r2SCAN run on NiPd2Fe4Mn in P4/mmm, [100] axis strained uniaxially by -1.2% finished: total magnetic moment per atom = 2.11 μ_B/atom
r2SCAN run on Al7CoTa2Ti2 in Imm2, (001) biaxial strain, ε∥ = -1.5%, ε⊥ = 0 finished: total magnetic moment per atom = 0.09 μ_B/atom
rMS-RPBEl run on FeI3 (iron(III) iodide) in P6_3/mcm, cell parameters taken from RuI3 finished: total magnetic moment per atom = 1.19 μ_B/atom
PBEsol+SOC run on FeCs2BrF6 in I4/mmm, AFM stacking of FM (101) layers finished: total magnetic moment per atom = 0.00 μ_B/atom
PBEsol run on Ni4PdCo3 in C2/m, +2% equibiaxial strain in (100) finished: total magnetic moment per atom = 1.01 μ_B/atom
PBEsol run on InMnRh2 in P4/mmm, ferromagnetic alignment finished: total magnetic moment per atom = 1.08 μ_B/atom
HSE06 run on K2NiF4-type NiLa2O4, [100]–[001] shear strain: +5.4% (remark: not the ground state) finished: total magnetic moment per atom = 0.29 μ_B/atom
r2SCAN+rVV10 run on Mn3GeTe4 in I-42m (remark: not the ground state) finished: total magnetic moment per atom = 1.87 μ_B/atom
PBEsol run on Sn2ZnNiU2 in P-6m2, +1% equibiaxial strain in (0001) finished: total magnetic moment per atom = 0.85 μ_B/atom
PBEsol run on YGdP2 in R-3m, +2.4% equibiaxial strain in (0001) finished: total magnetic moment per atom = 1.74 μ_B/atom
WC run on Ni4Pt3Fe4Mn in Pmmm finished: total magnetic moment per atom = 1.54 μ_B/atom
PBEsol run on Ni3Fe4 in I4/mmm, [001] axis strained uniaxially by -1.2% finished: total magnetic moment per atom = 1.61 μ_B/atom
PBEsol run on PdCoSrO6 in P312, cell parameters taken from SrRhPdO6 finished: total magnetic moment per atom = 0.33 μ_B/atom
TASK run on CoFeVTi in F-43m, +1.6% equibiaxial strain in (001) (remark: doubtful) finished: total magnetic moment per atom = 0.24 μ_B/atom
LDA run on Sc4FeCo in P4/mmm finished: total magnetic moment per atom = 0.05 μ_B/atom
PBEsol run on CoMnS3 in P21/m finished: total magnetic moment per atom = 0.46 μ_B/atom